DFT results

RbTl4Br2Cl3 in Immm by r2SCAN+rVV10 → formation energy from the elements -1.3 eV per atom
AgAl3La in Cmcm, orthorhombic by r²SCAN → formation energy from the elements -0.5 eV per atom